When trigonal TiCoNi₂Al₂ in No. 156 ((0001)-plane biaxial strain: +3%) is calculated with DFT-PBE, the electronic DOS in a window of about ±0.2 eV centered on the Fermi energy is 0.853 states/eV per atom, the strain-induced change in total energy is 23.00 meV per atom and the mean in-plane normal stress in the tension-positive convention is 9.583 GPa. We ran AM05+SOC on hcp Ir ((0001)-plane biaxial strain: +2%) (remark: doubtful) and found that its mean magnitude of the group velocity on the Fermi surface is 4.377 10⁵ m/s. We ran DFT-PBEsol on cubic perovskite PbSnO₃ (+2% [001] uniaxial strain) and found that its theoretical density is 9.081 g/cm3, its mean nearest-neighbour (NN) spacing is 2.206 Å, its distance from tin to the closest atom in its first coordination shell is 2.028 Å, its maximum distance from Sn to its first-shell neighbors is 2.078 Å and its mean strain normal to the load axis is -0.480 %. In the lab, unstrained PbSnO3 (phase not stated) shows a density of 8.1 g/cm³. When TiMoN in Imma (+0.5% uniaxial strain along [010]) is calculated with DFT-PBEsol, the calculated bandgap energy is 0.00 eV. When trigonal ordered In₀.₂₅Ga₀.₇₅Te₀.₅Se₀.₅ in No. 156 is calculated with DFT (LDA), the volume is 27.5 Å^3/atom. When monoclinic Rb₂Co₃O₄ in No. 15 is calculated with PBE+U, the magnetic moment per atom is 0.00 μ_B/atom. We ran SevenNet-0 (machine-learned potential) on triclinic ordered Mg₀.₂₅Cd₀.₂₅Zn₀.₅O in No. 1 and found that its bulk elastic modulus is 106 GPa. We ran AM05 on tetragonal Sr₂ZrRuO₆ in No. 123 (at a pressure of 2 GPa) and found that its calculated bandgap energy is 0.00 eV. We ran PET-OMAD-S (machine-learned potential) on orthorhombic Rb₂Au₂Hf₂PN₃ in No. 42 (remark: without LO-TO splitting) and found that its top zone-centre optical mode is 785 cm⁻¹. When Zn2HfSnO6 in R3 (at 4 GPa) is calculated with DFT-PBEsol (remark: doubtful), the harmonic average of the effective mass of holes over crystal directions is 4.103 m0. We ran DFT (LDA) on AuNiPdIn in P3m1 and found that its calculated bandgap energy is 0.00 eV. We ran DFT-PBEsol on orthorhombic NbW₃Si₈ in No. 65 (-1% [010] uniaxial strain) and found that its a is 4.558 Å, its unit-cell edge length b is 7.824 Å, its lattice constant c is 9.109 Å, its theoretical density is 8.885 g/cm3, its mean nearest-neighbour (NN) spacing is 2.603 Å and its distance from silicon to the closest atom in its first coordination shell is 2.601 Å.